Simulation summary

compound  space group  case  theory  remark  result
amorphous Al2O3 with 7.2 OH per nm²  -  reaction O-H* + MoCl5 → O-MoCl4* + HCl at a full inhibitor layer of CF3C2H4SH (bound by CF3C2H4SH + OH* → C3H4SF3* + H2O; 2.7 per nm²), less one molecule per cell,, 1.11 nm² cell, gas at 10 Pa  transition-state theory on optB88-vdW//r2SCAN+rVV10  not checked against measurements; an unconfirmed saddle; one patch of a glass that a learned potential made; the slab has a lower form; with estimated vibrations  lg(r_net / s⁻¹) per site, competing pathways excluded, T = 250 °C -1.9; lg(r_net / s⁻¹) per site, competing pathways excluded, T = 400 °C 0.6; lg(r_net / s⁻¹) per site, competing pathways excluded, T = 550 °C 0.1
the gas-phase reaction Pd(acnac)2 → Pd(acnac) + acnac  -  acnac: 4-methylamino-3-penten-2-onato  r2SCAN-D4//PBE0-D3(BJ)  not checked against measurements  bond dissociation enthalpy at 298 K 372.9 kJ/mol
lanthanum-doped wurtzite Al0.75Sc0.25N (16.7% of cation sites)  -  (0001) film, εxx = εyy = +3%, single SQS cell (Al28Sc12La8N48)  LDA  the same calculation in r2SCAN+rVV10 missed its lab check  high-frequency dielectric constant perpendicular to the c axis 6.26; electronic contribution-only relative permittivity ε∞,33, 3 ∥ c 6.47
the gas-phase dissociative electron attachment e⁻ + MoCp(allyl) → MoCp + allyl⁻  -  -  ωB97M-V//ωB97X-D3(BJ)  not checked against measurements; a ground state's spin is unsure  thermochemical threshold at 0 K 3.27 eV
beryllium-doped wurtzite ZnO (25% of cation sites)  -  (0001) film, εxx = εyy = -2%, single SQS cell (Zn36Be12O48)  PBEsol  not checked against measurements; linear only in small strains  electromechanical coupling coefficient k_t² 1.7 %
surface decomposition of SiCl2F2* to SiCl2F* + F* on the Si termination of NiSi2(111)  -  -  r2SCAN+rVV10//rev-vdW-DF2  not checked against measurements  reaction energy with each species adsorbed separately -0.80 eV
a-InGaZnO4 (cooling rate 3 K/ps)  -  In atom (neighbours O at 2.06, 2.13, 2.14, 2.14 and 2.31 Å; nearest metal Zn at 2.96 Å; 2.16 Å from the defect) at an O vacancy (charge +1; the missing O was bonded to 3 In; nearest metals In at 2.1 Å, In at 2.2 Å, In at 2.3 Å, Zn at 2.9 Å and Ga at 3.4 Å)  HSE06 on r2SCAN geometries  a learned potential made the glass; this form is never the stable one in HSE06  local s spin magnetization inside the PAW sphere 0.027 electrons; l = 1 projected spin population in the atom's PAW augmentation sphere 0.023 electrons; d component of the site-projected spin magnetisation (PAW sphere) 0.010 electrons
N + Se system (two neutral atoms in free space)  -  most stable electronic state found within the spin-unrestricted approach  scalar-relativistic r2SCAN  -  net number of unpaired spins at a separation of 0.4 Å 3; net number of unpaired spins at a separation of 0.45 Å 3; net number of unpaired spins at a separation of 0.5 Å 3; net number of unpaired spins at a separation of 0.6 Å 3; net number of unpaired spins at a separation of 0.7 Å 3; net number of unpaired spins at a separation of 0.8 Å 1
the reaction MoO(Cp)* → MoO* + (Cp)* on Mo(110)  -  -  rev-vdW-DF2  this method puts whole depositions too far uphill  reaction energy with each species adsorbed separately 0.32 eV
reaction Ta(N(CH3)2)2* + H* → Ta(N(CH3)2)* + HN(CH3)2* on N-terminated ε-TaN(10-11)  -  -  optB88-vdW//rev-vdW-DF2  this method puts whole depositions too far uphill  reaction energy with each species adsorbed separately 1.03 eV
H transfer from adsorbed SiHF3 to the Mo/Si-terminated tetragonal MoSi2(110) surface to give SiF3* and H*  -  -  rev-vdW-DF2  this method missed its lab check; it probably has a faster way to split; DFT didn't follow the whole path; an earlier saddle may be higher  intrinsic activation energy of the surface step, from the adsorbed reactant 0.95 eV; Ea,app (from the gas-phase reactant) -0.15 eV
Ru(0001) (clean surface)  -  inhibitor layer of trimethoxy(propyl)silane (bound by Si(nPr)(OMe)3 → SiC6H15O3* + ½ H2), surface cell area 1.57 nm²  rev-vdW-DF2//r2SCAN+rVV10  r2SCAN+rVV10 missed its lab check on layers' densities and losses  reaction energy per added molecule from 0 to 0.6 per nm² -1.34 eV; reaction energy per added molecule from 0.6 to 1.3 per nm² -1.05 eV; reaction energy per added molecule from 1.3 to 1.9 per nm² -0.76 eV; reaction energy per added molecule from 1.9 to 2.5 per nm² 1.05 eV
zinc-blende SiGe  F-43m  H interstitial defect neighboring the Si vacancy (H_{i}–V_{Si}), an ordered alloy, charge 0, spin 1/2, about Cs symmetry, nucleus: Si with 4 Ge at 2.39 to 2.42 Å, 5.96 Å from the atom with the most spin, mean of 2 alike  HSE06  the isotropic part lacks core polarization  ²⁹Si HFC Axx (principal value of smallest magnitude) -12.9 MHz; median-magnitude eigenvalue of A(²⁹Si) -13.2 MHz; largest-magnitude principal component of A(²⁹Si) -24.0 MHz
substitutional N on the O site in amorphous Ga-Zn-O (Ga:Zn = 1:5)  -  site: O, original coordination: 2 Ga (1.82, 1.84 Å) + 1 Zn (1.98 Å), Fermi level: CBM, reference states: ½N2 and ½O2  HISS  a learned potential made the glass; not checked against measurements, and a related check on crystals missed; a single hole may be bound too weakly; one site in one model  energy required to form the defect in charge state 0 4.81 eV
polar o-ZrO2 with 6.25% of the cations replaced by Y and 1.56% of the O sites left vacant as compensation  -  (001)-oriented film at -3% epitaxial strain, biaxial, one Zr30Y2O63 special quasirandom structure, uniform switching in which polar layers become spacers and vice versa  LDA  the same calculation in r2SCAN+rVV10 missed its lab check; real films switch at far lower fields  intrinsic coercive field from max. dE/dP along the path, forward switching 13.0 MV/cm; homogeneous-switching coercive field from the path's steepest slope, backward 10.9 MV/cm
the aqueous cleavage of the Si-Si bond of Si(SiH3)2(OH)-SiH3 (a cluster model of silicon) by HCl  -  3 further explicit waters, etchant at 1 mol/L, its parts already together, direct path with no adduct  ωB97M-V/SMD//B3LYP-D4  this method missed its lab check  gas-phase electronic energy component of the Gibbs free energy of activation at 25 °C 47.8 kJ/mol; continuum solvation term of the activation Gibbs energy ΔG‡ at 25 °C 22.0 kJ/mol; ZPE contribution to ΔG‡ at 25 °C 1.0 kJ/mol; thermal enthalpy part of the Gibbs energy barrier at 25 °C 3.1 kJ/mol; entropic contribution (−TΔS‡) to the Gibbs free energy of activation at 25 °C 46.4 kJ/mol
Cu2O  Pn-3m  N on O's site next to interstitial H, in its lowest form at each charge  HSE06  not checked against measurements  ΔEf (q = 0) at a hydrostatic volume change ΔV/V0 = -1.5% 16 meV; ΔEf (q = 0) at a hydrostatic volume change ΔV/V0 = +1.5% -19 meV; ΔEf at -2% biaxial strain in the (001) plane, lowest-energy defect orientation, q = 0 -14 meV; ΔEf at +2% biaxial strain in the (001) plane, lowest-energy defect orientation, q = 0 -50 meV; E_form(ε = -1%) − E_form(ε = 0), uniaxial σ ∥ [110], q = 0, lowest-energy orientation -13 meV; E_form(ε = +1%) − E_form(ε = 0), uniaxial σ ∥ [110], q = 0, lowest-energy orientation -22 meV
a-SiO2 with a surface OH coverage of 4.1 per nm²  -  reaction [C2H3O2]* + HfCp2Me2 → Me* + [C2H3O2]Hf(C5H5)2Me (HfCp2Me2 = bis(cyclopentadienyl)dimethylhafnium) at a full inhibitor layer of acetic acid (bound by AcOH + OH* → C2H3O2* + H2O; 3.4 per nm²), surface cell area 1.45 nm²  ωB97M-V//r2SCAN+rVV10  not checked against measurements; a higher saddle may lie on the way; an unconfirmed saddle; one patch of a glass that a learned potential made; the slab has a lower form  TS energy relative to separated reactants 0.29 eV; transition-state energy relative to the adsorbed state 1.18 eV
gas-phase reaction Ru(C2H5)Cp(CO) + Si(CH3)(OSiH3)3 → Ru(Si(OSiH3)3)(C2H5)(CH3)Cp(CO)  -  second reactant: a molecular model of a methyl; surface modeled: a low-k organosilicate  ωB97M-V//ωB97X-D3(BJ)  another of the model's groups binds in the highest saddle, which may lie too low  transmission coefficient κ (Eckart tunneling, highest TS, 100 °C) 1; transmission coefficient κ (Eckart tunneling, highest TS, 200 °C) 1; transmission coefficient κ (Eckart tunneling, highest TS, 300 °C) 1; transmission coefficient κ (Eckart tunneling, highest TS, 400 °C) 1
layer of adsorbed N(CH3)2 on Si-terminated ZrSi2(021) (lattice parameters c < a < b)  -  supercell area of 0.92 nm²  rev-vdW-DF2  not checked against measurements; the surface itself rearranges; a forced packing, past saturation; may be far too high, as forms that rebuild the surface were set aside  E_f/adsorbate (mean) at 7.6 per nm², gas references CH4, NH3 and H2 2.39 eV
metal-insulator-metal structure with Pt(111) electrodes and an amorphous ZrO2 dielectric  -  model's only Zr atom bonded to four O and two Pt in the amorphous ZrO2 in a stack  PBEsol on r2SCAN geometries  atoms' shifts narrowly missed their lab check; one small model of the interface; the shift's zero is unsure by a few tenths of an eV  initial-state Zr 3d binding-energy shift (relative to the mean line 3 to 5.5 Å from the metal in the amorphous ZrO2) -0.27 eV
δ-Al3Ni2  -  structure optimized with r2SCAN  HSE06 + Boltzmann transport with a constant mean free path  not checked against measurements  transverse orbital magnetoresistance ratio averaged over three axes for field times mean free path of 100 T nm 0.78 %; transverse orbital magnetoresistance ratio averaged over three axes for field times mean free path of 1000 T nm 23 %; longitudinal Lorentz-force magnetoresistance Δρ/ρ0 (three-axis mean, B × mean free path = 100 T nm) 0.36 %; longitudinal Lorentz-force magnetoresistance Δρ/ρ0 (three-axis mean, B × mean free path = 1000 T nm) 6.9 %
Y-doped layered hexagonal AlN (16.7% of cation sites, layers held flat)  -  +3% biaxial strain relative to the wurtzite phase's (0001) plane, one Al40Y8N48 SQS cell  r²SCAN  the same calculation in HSE06 missed its lab check  calculated band gap (counting any defect levels) 2.51 eV
gas-phase reaction AlMe2Cl(AsH3) → AlMe2Cl + AsH3  -  -  PBE0-D3(BJ)  this method missed its lab check  bond dissociation enthalpy at 298 K 42.9 kJ/mol; ΔS of reaction at T = 298 K and p = 1 bar 139 J/(mol K)